Formula	Space group	Theory	Formation enthalpy [eV atom⁻¹]
Mn3 Pd1 Si1	P2₁2₁2₁	DFT (r2SCAN)	-0.32
ZrWMoO7	P-1	r2SCAN+rVV10	-2.69
CuSc2GaO6	Ibca	r2SCAN+U	-2.63
Rb3 S2 Se1	P6̄2m	r2SCAN+rVV10	-1.10
Fe2 Rh1 Sn1 Ti2	P3̄m1	DFT (r2SCAN)	-0.36
Bi1 Hf1 O5 Y1	P2₁/c	r2SCAN+rVV10	-3.07
Ba3 H1 Nb3 O8	C2/m	DFT (r2SCAN)	-2.76
Al2 Pd1 Pt4 Y1	I4/mmm	DFT (r2SCAN)	-1.14